Calculated properties

Within r2SCAN+rVV10, one adsorbed Sn atom on an Pt(100) substrate is found to have a shortest distance to an Pt atom at the transition state of the lowest-barrier hop of 2.55 Å, an elevation above the unadsorbed surface's outermost atom at the activated state of the easiest hop of 2.17 Å, an atoms-in-molecules (AIM) charge at the saddle point of the minimum-barrier hop of 0.82 e and an abs(m_s) of the adatom from Hirshfeld partitioning, saddle point of the lowest-barrier hop of 0.00 μ_B.